DFT results

PBEsol on HSE06 geometries gives the complex formed by Be at the Si position and vanadium at the Si position in 4H-SiC (4H polytype, charge -2, spin 1/2, on the hexagonal site of Si and the quasi-cubic site of Si, about Cs symmetry, nucleus: Si with 4 C at 1.85 to 1.89 Å, 2.96 Å from the atom with the most spin, mean of 2 alike) (remark: the isotropic part lacks core polarization) an isotropic ²⁹Si hyperfine parameter A_iso of -33.5 MHz and an anisotropic ²⁹Si hyperfine constant b (A∥ = a + 2b) of -1.43 MHz.
PBEsol gives NaCl-type ZnO with Mn substituting 8.33% of the cations (stress-free, one quasi-random Zn44Mn4O48 cell) (remark: the same calculation in r2SCAN+rVV10 missed its lab check; a structure has almost no gap, so the k-mesh may be too coarse) an energy relative to the wurtzite phase of 208.9 meV per formula unit.
harmonic transition-state theory on optB88-vdW//rev-vdW-DF2 gives RuCl₂(CO)₃* → RuCl₂(CO)₂* + CO* on Al-terminated RuAl(100) with 14.9 preadsorbed Al atoms/nm² (1.07 nm² cell) (remark: the same calculation in rev-vdW-DF2 missed its lab check on clean surfaces' barriers; the layer is metastable; only an estimate, as no saddle converged; may be too fast, as any rise to the separated fragments isn't counted; further bonds break past the saddle) a log10 of the reaction probability per gas-surface collision at 300 °C of 0.0.
r²SCAN with semicore states predicts that an O atom (bonded to 4 Ga at 1.89 to 2.17 Å) in amorphous indium gallium oxide with an atomic In:Ga ratio of 1:1 (defect-free, quenched sample 5) (remark: such values missed their lab check; a learned potential made the glass) has a C_Q(¹⁷O) of 3.05 MHz.